Computed values

| formula | symmetry | system | functional | result |
|---|---|---|---|---|
| NbZnIn₂ | No. 123 | - | DFT (PBEsol) | lowest Γ-point phonon frequency excluding acoustic modes (imaginary reported as negative) 110.9 cm-1; ρab (phonon-limited, 300 K) 41.42 μΩ·cm; ρph(300 K) along c 41.77 μΩ·cm; λ 0.971; electronic mean free path at T = 300 K 3.762 nm |
| Ag2Rh3Zn | P4/mmm | on the lattice of Ag2Cu3Zn | PET-OMat-S (machine-learned potential) | lowest Γ-point phonon frequency excluding acoustic modes (imaginary reported as negative) 97.80 cm-1 |
| MoPt3 | I4/mmm | - | r2SCAN meta-GGA | lowest Γ-point phonon frequency excluding acoustic modes (imaginary reported as negative) 122.7 cm-1 |
| La2NiP2 | I4/mmm | - | r2SCAN meta-GGA | lowest Γ-point phonon frequency excluding acoustic modes (imaginary reported as negative) 61.80 cm-1 |
| β-RbCuC₂ | - | - | HISS+SOC | lowest Γ-point phonon frequency excluding acoustic modes (imaginary reported as negative) 45.86 cm-1 |
| W₅Mo₄ | No. 139 | at 2.5 GPa | r2SCAN meta-GGA | lowest Γ-point phonon frequency excluding acoustic modes (imaginary reported as negative) 121.5 cm-1 |
| hP12-WB2 | P63/mmc | - | HSE06 hybrid DFT | lowest Γ-point phonon frequency excluding acoustic modes (imaginary reported as negative) 94.91 cm-1 |
| Hf₂ZrGa₃Al₆ | No. 69 | at 2 GPa | DFT (PBEsol) | lowest Γ-point phonon frequency excluding acoustic modes (imaginary reported as negative) 77.27 cm-1 |